Computed values

DFT (PBEsol) gives the (11-20) surface of NiFe [R-3m] (7.4 Å film) a density of states within about 0.2 eV of the Fermi level of 1.022 states/eV per atom, a spin polarisation near the Fermi level of -67.79 % and a largest spin moment on one atom of 2.917 μB.
DFT (r2SCAN) gives the (110) face of cubic lithium metal (Li) [Im-3m] (14.6 Å film) a density of states within about 0.2 eV of the Fermi level of 0.462 states/eV per atom.
WC predicts that a (110) film of InPbTe2 (about 13 Å thick ({100} on the underlying cubic axes), with Sn for the outermost Pb) (remark: doubtful) has a density of states within about 0.2 eV of the Fermi level of 0.367 states/eV per atom.
DFT (r2SCAN) predicts that the (010) face of orthorhombic CoNiGeSi [Pmc21] (17.4 Å film) has a density of states within about 0.2 eV of the Fermi level of 0.329 states/eV per atom.